Calculated properties

gaseous MoOF4, name: tetrafluorooxomolybdenum by binary-encounter-Bethe (BEB) theory on G0W0 levels//ωB97X-D3(BJ) (remark: not checked against measurements) → maximum total electron-impact ionization cross section 9.86 Å², electron energy at the peak of the ionisation cross section 114 eV